Crystal & Symmetry & System & Functional & Remark & Result \\
\hline
a-InZnO (In:Zn = 1:5) & - & Zn atom (neighbours O at 1.95, 1.96 and 2.04 Å; H at 1.68 Å; nearest metal Zn at 2.97 Å; 1.68 Å from the defect) at an O vacancy holding two H (charge +2; as one H on metal and a hydroxyl; the missing O was bonded to 2 In and 2 Zn; nearest metals Zn at 1.8 Å, In at 2.4 Å, In at 2.4 Å, Zn at 2.8 Å and Zn at 3.6 Å) & LAK on r2SCAN geometries & such values missed their lab check; a learned potential made the glass & ⁶⁷Zn quadrupolar coupling constant C_Q 15.7 MHz; electric-field-gradient (EFG) asymmetry η 0.51 \\
a-InGaO (In:Ga = 1:1) & - & hydroxyl's O at interstitial H (charge +1) & LAK on r2SCAN geometries & such values missed their lab check; a learned potential made the glass; some sites include a lasting rearrangement of the glass & average absolute quadrupolar coupling constant C_Q of O-17, 5 sites bonded to 3 In 5.24 MHz; mean magnitude of the ¹⁷O quadrupolar coupling constant C_Q over the 9 sites coordinated by 1 In and 1 Ga 5.86 MHz \\
hydroxylated β-Ga2O3(010), with 5.8 terminal OH and 5.8 bridging OH per nm² & - & N atom (in C11H25HfN3; bonded to 2 C and Hf) of reacted HfCp(NMe2)3 (turned into C11H25HfN3 (with H2 from the slab, on O)), coverage 0.73 per nm² & PBEsol ΔSCF on r2SCAN+rVV10 geometries & its lab check passed, but had no case like this; other products may be lower & N 1s BE (vs. E_vac of the adsorbate-free surface, one-point calibration to experiment) 403.20 eV \\
titanium trialuminide (TiAl3) & I4/mmm, no. 139 & cadmium diffusion via vacancies, on Al's site, paired with a vacancy of Al & RPBE on r2SCAN geometries & the same calculation in r2SCAN missed its lab check; an upper bound & activation energy of diffusion at a fixed vacancy concentration 0.69 eV \\
reaction Ru(C6H6)(chd)* → Ru(C6H6)* + chd* on Al/Ru-terminated RuAl(110) & - & chd: 1,3-cyclohexadiene & RPBE//rev-vdW-DF2 & the path may rise further; only an estimate, as no saddle converged & TS energy vs. gas-phase reactant 2.35 eV \\
In-Ga-Zn oxide (amorphous, 2:1:3 metal atomic ratio) & - & Zn atom (bonded to 4 O; 2.47 Å from the defect) at interstitial H (charge -1; as a hydroxyl; nearest metals Zn at 2.5 Å, In at 2.7 Å, Zn at 2.7 Å, Zn at 2.8 Å and In at 3.1 Å) & LAK on r2SCAN geometries & such values missed their lab check; a learned potential made the glass; metals trap two of the electrons, and in HSE06 such forms are almost never as stable as charge +1; includes a lasting rearrangement of the glass & ⁶⁷Zn quadrupolar coupling constant C_Q -30.8 MHz \\
rearranged variant of OH/a-Al2O3 after 3.6 Cl-for-OH substitutions per nm² & - & removal of one surface atom as AlCl3(g), 1.11 nm² cell & r2SCAN+rVV10 & not checked against measurements; a rebuilt layer, which a real surface needn't reach; an upper bound; one patch of a glass that a learned potential made & minimum removal energy over the sites sampled, any ligands coming from the surface 6.12 eV \\
third intermediate (INT3) in the aqueous H3PO4 cleavage of the Si-N bond of Si(NH2)2(OH)-NHSiH3, a silicon nitride cluster model & - & 4 further explicit waters, etchant at 1 mol/L, associative path; at this point: adduct & B3LYP-D4/C-PCM & - & d(Si–N) for the bond to the leaving group 1.801 Å \\
decomposition of Ta(CH3)3Cl2* to Ta(CH2)(CH3)2Cl2* + H* over silicon-terminated TaSi2(10-12) with preadsorbed chlorine (7.9 atoms/nm²) & - & 1.53 nm² cell & rev-vdW-DF2 & this method missed its lab check on clean surfaces' barriers; the surface itself rearranges; counts from the reactant's rearranged layer; the top may be too high, as its layer is in a higher form than the reactant's; may include a further rebuilding of the surface & TS energy vs. gas-phase reactant 1.89 eV \\
a-InGaO (In:Ga = 1:5) & - & O atom (bonded to 1 In and 2 Ga; 2.78 Å from the defect) at an O vacancy (charge 0; the missing O was bonded to 3 Ga; nearest metals Ga at 1.9 Å, Ga at 2.2 Å, Ga at 2.4 Å, Ga at 2.6 Å and Ga at 3.9 Å) & HSE06 on r2SCAN geometries & such values missed their lab check; a learned potential made the glass & ¹⁷O quadrupole coupling constant (C_Q) 4.90 MHz \\
product complex of the gas-phase abstraction Rh(cod)Cp + F → Rh(cyclo[CH2CH2CHCHCH2CHCHCH])Cp + HF & - & doublet; cod: 1,5-cyclooctadiene & ωB97X-D3(BJ) & - & interatomic distance R(C-H) for the bond cleaved during the reaction 2.61 Å; Mayer bond order (MBO) of the C–H bond cleaved during the reaction 0.00; F-H bond distance (bond that forms during the reaction) 0.95 Å; bond order (Mayer) of the F–H bond formed on going from reactants to products 0.90 \\
clean amorphous HfO2 surface & - & recoil ejection of O from the surface, kick along the outward normal to the O atom, which has 3 O-Hf bonds to the surface and lies 1.21 Å below the highest atom, 1.19 nm² cell at 0 K, one trajectory after a recoil of 11.13 eV & r2SCAN molecular dynamics & a learned potential made the glass & site-projected magnetic moment of the O (atomic spheres) at 59.83 fs 1.30 Bohr magnetons; site-projected magnetic moment of the O (atomic spheres) at 77.35 fs 1.33 Bohr magnetons \\
O vacancy in the near-interface region of amorphous SiO2 on a single MoS2 layer & - & 3.2 Å into the amorphous SiO2 from interface 1, total charge 0, reaction: Si-Si + H2O → Si-OH + H-Si & r2SCAN+rVV10 & one path at one site in one model; an end point may not be fully relaxed; may include a change elsewhere in the stack; not checked against measurements & reverse reaction barrier 2.45 eV \\
amorphous InGaZnO4 & - & O atom (neighbours Ga at 1.86 Å (which has 3 O), Zn at 1.93 Å (4 O), In at 2.07 Å (6 O); 3.41 Å from the defect) at an O vacancy holding one H (charge 0; as H on metal; the missing O was bonded to 1 In, 1 Ga and 1 Zn; nearest metals Ga at 1.9 Å, Zn at 1.9 Å, In at 2.5 Å, Ga at 2.6 Å and In at 2.9 Å) & LAK on r2SCAN geometries & not checked against measurements; a learned potential made the glass; it may ionize in a larger cell; this form is never the stable one in HSE06 & one-third of the trace of the ¹⁷O hyperfine tensor -32.6 MHz; oxygen-17 principal hyperfine parameter A of smallest magnitude -20.3 MHz; intermediate-magnitude ¹⁷O A-tensor principal component -20.7 MHz; largest-magnitude principal value of the ¹⁷O hyperfine tensor -56.9 MHz \\
lone Pd adatom at a square-microfaceted A step on Rh(111) & - & - & transition-state theory on PBEsol & the same calculation in r2SCAN+rVV10 missed its lab check on barriers; the prefactor is assumed, and may be tenfold off & push-out rate per path for descending the step at 25 °C 0.065 s⁻¹; push-out rate per path for descending the step at 100 °C 32 s⁻¹; push-out rate per path for descending the step at 250 °C 38000 s⁻¹; push-out rate per path for descending the step at 400 °C 1.9e+06 s⁻¹ \\
MgZn3Se4 & P-43m, no. 215 & palladium interstitial defect, an ordered alloy & r2SCAN with HSE06 band edges & a lower state may be missing; less sure for a partly filled d or f shell; the host's gap may be too narrow & donor level (+1/0) above E_v 0.83 eV; donor ionization energy (+1/0) 1.81 eV \\